Calculated properties

Crystal; Symmetry; Functional; Result
Ga₂Pt₂NiFeTi₂; P4̄m2; r²SCAN; Fermi-level density of states 0.48 per eV per atom
CrMn₂Li₅O₈; C2/m; r2SCAN+U; "energy above the hull (EAH) 49 meV/atom; crystal density 4.04 g/cm³"
Eu₂Ge; Pnma; r²SCAN; "worst-axis ρ0λ 234 ×10⁻¹⁶ Ω m²; transport spin polarization 100 %"
PdZr₂Hf₂; C2/m; r²SCAN; "average QTAIM charge of Hf 0.25 e; average QTAIM charge of Zr 0.60 e; average QTAIM charge of Pd -1.71 e"
Cr2Pt6B; Fm-3m; r²SCAN; "3d orbital population per Cr atom (occupied states) 4.8; DOS-weighted average of E − EF over occupied Cr 3d states -1.71 eV; 5d orbital population per Pt atom (occupied states) 9.0; DOS-weighted average of E − EF over occupied Pt 5d states -3.55 eV; 2p orbital population per B atom (occupied states) 2.6; DOS-weighted average of E − EF over occupied B 2p states -6.06 eV"
C₁₄H₁₆N₂O₂S₄; P2₁/c; r2SCAN+rVV10; electron effective mass 6.10 mₑ
MgAlO₅P; P2₁/c; HSE06; computed electronic band gap 7.03 eV
PuSc₂Br₆; C2/m; r2SCAN+rVV10; magnetic moment per atom 0.00 Bohr magnetons per atom